Calculated properties

O-covered Mo(110) (0.50 ML, threefold sites, 2×1), surface Mo atom (bonded to O and 10 Mo, and to C of the adsorbate; 1.1 Å below the adsorbate-free surface's top heavy atom; one of 2 alike) beside reacted AlMe3 (split into C2H6Al (on O) and CH3 (on Mo)), at a coverage of 0.89/nm² by r²SCAN on r²SCAN+rVV10 geometries (remark: other products may be lower) => Bader charge of Mo (ground state) 0.58 e, Bader charge of Mo (with the core hole, counting its charge) 0.12 e